Task: estimate the r2SCAN+rVV10 result for a sheet of AlCl3 [R-3] (1 layer).
Answer: calculated band gap Eg 6.29 eV